half-Heusler MgPtSb: calculated and measured properties

Lattice constant a
- calculated, r²SCAN: 6.293 Å
- calculated, GGA-PBE: 6.349 Å
- calculated, GGA-PBEsol: 6.273 Å
- lab: 6.263 Å (filled zincblende type)